PBEsol run on Cu3Au-type Pt3Ti, on the lattice of HfPt3 finished: density of states within about 0.2 eV of the Fermi level = 0.442 states/eV per atom, mean Fermi velocity = 2.443 10⁵ m/s
r2SCAN+SOC run on Y4AsP2Se in P2/m, +1.5% biaxial strain in the (001) plane finished: density of states within about 0.2 eV of the Fermi level = 0.213 states/eV per atom, energy relative to the unstrained cell = 5.358 meV/atom, mean in-plane stress, positive in tension = 2.376 GPa
r2SCAN+SOC run on Cu2ZrNb in P4mm finished: density of states within about 0.2 eV of the Fermi level = 0.421 states/eV per atom, mean Fermi velocity = 4.666 10⁵ m/s
optB88-vdW+SOC run on Heusler Co2MnGe, at 10 GPa finished: density of states within about 0.2 eV of the Fermi level = 0.301 states/eV per atom, largest spin moment on one atom = 2.953 μB, largest orbital moment on one atom, in size = 0.028 μB; vs measured: Co2MnGe (Fm-3m) at ambient pressure: ordered moment = 3.61 μB (for Mn, spin moment, neutron scattering)
optB88-vdW run on Ag2CdPbSe2Te2 in Fmm2 finished: density of states within about 0.2 eV of the Fermi level = 0.264 states/eV per atom
r2SCAN+D3(BJ) run on In3BiS2Te4 in R3m, on the lattice of BiSc3S2Te4 finished: density of states within about 0.2 eV of the Fermi level = 0.159 states/eV per atom
HSE06 run on Pb2AlIn in P4/mmm (remark: doubtful: it relaxed to a cell whose proportions differ from the given one's by over 8%) finished: density of states within about 0.2 eV of the Fermi level = 0.461 states/eV per atom, mean Fermi velocity = 9.958 10⁵ m/s
PBEsol run on BAl4Sb3As2 in R3m finished: density of states within about 0.2 eV of the Fermi level = 0.067 states/eV per atom
PBEsol run on Au4Pt in I4/m, +1.5% biaxial strain in the (100) plane finished: density of states within about 0.2 eV of the Fermi level = 0.330 states/eV per atom, energy relative to the unstrained cell = 2.455 meV/atom, mean in-plane stress, positive in tension = 1.492 GPa
HSE03+SOC run on CoIrRuNb in Pmmm, +0.8% biaxial strain in the (001) plane finished: density of states within about 0.2 eV of the Fermi level = 0.524 states/eV per atom, mean Fermi velocity = 5.296 10⁵ m/s, energy relative to the unstrained cell = 2.852 meV/atom, mean in-plane stress, positive in tension = 4.067 GPa
r2SCAN run on Ga3AlSc4 in Cm finished: density of states within about 0.2 eV of the Fermi level = 0.851 states/eV per atom
LDA run on GaHf2C in R-3m, -0.75% uniaxial strain along [11-20] finished: density of states within about 0.2 eV of the Fermi level = 0.289 states/eV per atom, mean Fermi velocity = 6.167 10⁵ m/s
LDA run on AlAu2Ag in Cm, on the lattice of MgAu2Al finished: density of states within about 0.2 eV of the Fermi level = 0.307 states/eV per atom, mean Fermi velocity = 9.635 10⁵ m/s
BEEF-vdW run on SnInNb in Cmcm finished: density of states within about 0.2 eV of the Fermi level = 0.416 states/eV per atom
WC run on TiHf3Ge2 in Fmm2 finished: density of states within about 0.2 eV of the Fermi level = 0.434 states/eV per atom
HSE06 run on Ti3Mn in Immm, at 6 GPa finished: density of states within about 0.2 eV of the Fermi level = 0.440 states/eV per atom, mean Fermi velocity = 4.400 10⁵ m/s